Computed values

Crystal	Symmetry	System	Theory	Remark	Result
La4GeTe3	Cmmm	As substituting for Ge, 1 in 4	rMS-RPBEl	doubtful: it includes the strain energy of another functional's geometry	energy of substitution -1.2 eV
Ga$_2$TaNbO$_8$	P2, no. 3	-	HSE06 hybrid DFT	-	V/N 11 A^3/atom
AgCu$_7$	Cmmm, no. 65	$\mathrm{Ag_{Cu}}^{×}$ (site 2 of 3), cell size N$_{atoms}$ = 32	DFT (PBEsol)	-	density of states within about 0.4 eV of the Fermi energy 0.290 states/eV per atom
Sc4ZrRh	C2/m	-	r2SCAN meta-GGA	-	formation energy from the elements -0.4 eV atom⁻¹
Mg$_3$Zn$_5$S$_3$O$_2$SeTe$_2$	Pmm2, no. 25	-	MACE-MPA-0 (machine-learned potential)	-	θ$_D$ from elastic constants 249.1 K
ZrTi$_3$NbN$_5$	R3m, no. 160	$\mathrm{Nb_{Ti}}^{×}$ (site 1 of 3), 40-atom supercell, referenced to the pure elements	GAM	doubtful: it includes the strain energy of another functional's geometry	ΔE$_f$ 1.4 eV
NbTi$_5$C$_6$	P2/m, no. 10	$\mathrm{V_{C}}^{×}$ (site 2 of 4), 24-atom supercell, referenced to the pure elements	HSE06 hybrid DFT	doubtful: it includes the strain energy of another functional's geometry	ΔE$_f$ 1.1 eV
InGa$_7$Te$_3$Se$_5$	P3m1, no. 156	$\mathrm{P_{Se}}$ (site 3 of 5), 1 out of 15	DFT-LDA	doubtful: it includes the strain energy of another functional's geometry	energy of substitution 1.2 eV
La$_3$Co$_2$Sn$_7$	P2/m, no. 10	$\mathrm{Ni_{Co}}$, 1 out of 4	DFT (PBEsol)	-	energy of substitution -0.4 eV
InGaSe3	Cc	-	PET-OMAD-S (machine-learned potential)	-	incompressibility 27 GPa
Mg2AgInS4	Cm	(010) surface, 4.1 Å film	HSE06 hybrid DFT	-	average nearest-neighbor distance ⟨d$_{NN}$⟩ 2.374 Å; vertical distance between the film's topmost and bottommost nuclei 2.807 Å; minimum interatomic distance 2.327 Å
Mg3ZnO4	P-43m	N substituting for O, 1 in 16	DFT (PBEsol)	-	total spin magnetic moment of the cell 0.998 μB; largest local magnetic moment (spin contribution) 0.470 μB